{"compound": "MgMnO2", "space_group": "R-3m", "method": "r²SCAN+U", "mean Bader charge (Mg) [e]": 1.75, "mean Bader charge (Mn) [e]": 1.47, "mean Bader charge (O) [e]": -1.61}
{"compound": "C20S2F14", "space_group": "C2/m", "method": "r²SCAN+rVV10", "mean Bader charge (C) [e]": 0.43, "mean Bader charge (S) [e]": 0.34, "mean Bader charge (F) [e]": -0.67}